Formula; Theory; Remark; Thermochemical threshold at 0 K [eV]
the gas-phase ion-pair formation e⁻ + CHFClI → CHFI⁺ + Cl⁻ + e⁻; r²SCAN-D4//ωB97X-D3(BJ); not checked against measurements; 7.89
the gas-phase dissociative ionization e⁻ + AsOCl3 → AsCl3⁺ + O + 2 e⁻; ωB97M-V//ωB97X-D3(BJ); not checked against measurements; 13.23